Simulation summary

| formula | space group | theory | B0 [GPa] |
|---|---|---|---|
| C6H9N5O4 | #2 | r²SCAN+rVV10 | 19 |